DFT results

We ran r2SCAN+rVV10 on Ca5Al2As6 in Pbam, no. 55 and found that its volume is 23.6 Å³/atom.
When Sc3MgIr2 in P-3m1, no. 164 is calculated with r2SCAN meta-GGA, the volume is 17.8 Å³/atom.